[GGA-PBE] trigonal Al2EuSi2 (space group P-3m1, #164) (remark: doubtful): density of states within about 0.2 eV of the Fermi level = 0.633 states/eV per atom, spin polarisation near the Fermi level = 76.93 %
[vdW-DF] orthorhombic Cu3Co (space group Pmm2, #25): density of states within about 0.2 eV of the Fermi level = 0.806 states/eV per atom, spin polarisation near the Fermi level = -54.83 %, largest spin moment on one atom = 1.399 μB
[GGA-PBEsol] hexagonal TaNb4C2N3 (space group P-6m2, #187): density of states within about 0.2 eV of the Fermi level = 0.429 states/eV per atom
[r²SCAN] NbSSe (space group P-6m2), +1.5% uniaxial strain along [1-100] (remark: doubtful: the differences between the cells may be largely numerical noise or rounding): density of states within about 0.2 eV of the Fermi level = 0.874 states/eV per atom
[LAK] rhombohedral Bi2Pd3S2 (space group R-3m, #166): density of states within about 0.2 eV of the Fermi level = 0.399 states/eV per atom
[r²SCAN] Pt3Al (space group Pm-3m), -0.8% biaxial strain in the (001) plane: density of states within about 0.2 eV of the Fermi level = 0.643 states/eV per atom, mean Fermi velocity = 4.012 10⁵ m/s, energy relative to the unstrained cell = 2.151 meV/atom, mean in-plane stress, positive in tension = -2.943 GPa
[revPBE] half-Heusler NiMnSb: density of states within about 0.2 eV of the Fermi level = 0.254 states/eV per atom, mean Fermi velocity = 7.893 10⁵ m/s, spin polarisation near the Fermi level = 93.14 %, largest spin moment on one atom = 3.670 μB [observed: ordered moment = 3.85 μB (half-Heusler, for Mn, spin moment only, XMCD sum rules)]
[GGA-PBE] monoclinic NiPd2PtSi4 (space group Pm, #6), under biaxial strain of +2.4% in the (100) plane: density of states within about 0.2 eV of the Fermi level = 0.322 states/eV per atom, energy relative to the unstrained cell = 13.99 meV/atom, mean in-plane stress, positive in tension = 6.056 GPa
[LDA] orthorhombic ZrHfCr2N4 (space group Cmmm, #65): density of states within about 0.2 eV of the Fermi level = 0.375 states/eV per atom, spin polarisation near the Fermi level = 17.44 %, largest spin moment on one atom = 2.529 μB
[GGA-PBE] WGe2 (space group I4/mmm), +0.5% biaxial strain in the (100) plane: density of states within about 0.2 eV of the Fermi level = 0.306 states/eV per atom, mean Fermi velocity = 4.625 10⁵ m/s, energy relative to the unstrained cell = 0.821 meV/atom, mean in-plane stress, positive in tension = 1.709 GPa
[LDA] trigonal VHf2CN2 (space group P3m1, #156): density of states within about 0.2 eV of the Fermi level = 0.394 states/eV per atom
[LDA] tetragonal HgCdTe2 (space group P4/mmm, #123): density of states within about 0.2 eV of the Fermi level = 0.470 states/eV per atom
[revTPSS] orthorhombic MoWO5 (space group Amm2, #38), under biaxial strain of +1.2% in the (001) plane: density of states within about 0.2 eV of the Fermi level = 0.349 states/eV per atom
[GGA-PBE] tetragonal Co7Cu (space group P4/mmm, #123), (001) plane strained biaxially by -1.5%, remaining dimensions unchanged: density of states within about 0.2 eV of the Fermi level = 1.109 states/eV per atom, spin polarisation near the Fermi level = -72.31 %, largest spin moment on one atom = 1.636 μB, mean in-plane stress, positive in tension = -6.893 GPa
[GGA-PBE] body-centered cubic Al: density of states within about 0.2 eV of the Fermi level = 0.423 states/eV per atom, mean Fermi velocity = 16.12 10⁵ m/s
[r²SCAN] tetragonal Hg3PbSeTe3 (space group P4/mmm, #123), external pressure of 6 GPa: density of states within about 0.2 eV of the Fermi level = 0.335 states/eV per atom
[LDA] trigonal Si2CGe (space group P3m1, #156): density of states within about 0.2 eV of the Fermi level = 0.172 states/eV per atom
[GGA-PBE] hexagonal MoP, under biaxial strain of +1% in the (10-10) plane: density of states within about 0.2 eV of the Fermi level = 0.404 states/eV per atom, mean Fermi velocity = 6.008 10⁵ m/s, energy relative to the unstrained cell = 3.874 meV/atom, mean in-plane stress, positive in tension = 4.406 GPa
[GGA-PBEsol] rocksalt SnSb: density of states within about 0.2 eV of the Fermi level = 0.454 states/eV per atom, mean Fermi velocity = 13.33 10⁵ m/s, shear modulus (Hill average) = 28.52 GPa, Young's modulus (Hill average) = 73.82 GPa, elastic constant C11 = 139.3 GPa, elastic constant C12 = 20.01 GPa
[RPBE] TlBi (space group Pm-3m), at 1 GPa: density of states within about 0.2 eV of the Fermi level = 0.536 states/eV per atom, mean Fermi velocity = 11.86 10⁵ m/s
[PW91] orthorhombic Co2PtSi6 (space group Immm, #71): density of states within about 0.2 eV of the Fermi level = 0.272 states/eV per atom
[r²SCAN+rVV10+SOC] hexagonal Cu3Co3NbTa (space group P-6m2, #187): density of states within about 0.2 eV of the Fermi level = 0.775 states/eV per atom
[GGA-PBE] hexagonal Ni2STe (space group P-6m2, #187): density of states within about 0.2 eV of the Fermi level = 0.634 states/eV per atom, mean Fermi velocity = 3.845 10⁵ m/s
[LDA] 1T-NbTe2 (space group P-3m1, #164), under biaxial strain of +1.5% in the (0001) plane: density of states within about 0.2 eV of the Fermi level = 0.665 states/eV per atom, mean Fermi velocity = 4.405 10⁵ m/s